Cd5SSe4 [I-4] was studied in HISS, where its computed Eg equals 2.0 eV.
Experiment gives PbI2 (P-3m1) a band gap of 2.32 eV (298 K, direct). 14H polytype of PbI2 was studied in HSE06, where its computed Eg equals 2.9 eV.
Within HSE06, a (100) slab of CdCaBaAs2 [Cmc21] (film thickness 6.6 Å) is found to have a computed Eg of 1.0 eV.
Within HSE06, a (100) slab of RhHfSi [Pnma] (film thickness 12.9 Å) is found to have a computed Eg of 0.0 eV.
A (110) slab of Ti3NSe [Cmcm] (film thickness 12.2 Å) was studied in HSE06, where its computed Eg equals 0.0 eV.
AlGaInAsSb2 [P1] was studied in HSE12, where its computed Eg equals 1.3 eV.
Within HISS, Zn3NiY [P21/m] is found to have a computed Eg of 0.0 eV.
Within DD-PBE0, Tl2RbClBr2 [Cm] is found to have a computed Eg of 4.6 eV.
A (11-20) slab of Cu2Pt2Co [R3m] (film thickness 8.0 Å) was studied in HSE06, where its computed Eg equals 0.0 eV.
Within r²SCAN, La3Y2GaSe4 [Cm] is found to have a computed Eg of 0.0 eV.
A (110) slab of GaZn2Sc3 [P4/mmm] (film thickness 4.7 Å) was studied in HSEsol, where its computed Eg equals 0.0 eV.
Within GGA-PBEsol, a (001) slab of HgPd [P213] (film thickness 5.2 Å) is found to have a computed Eg of 0.0 eV.